formula	space group	functional	magnetization M [μB per atom]
CdAg2SiTe2Se2	P1	r2SCAN+rVV10	0.00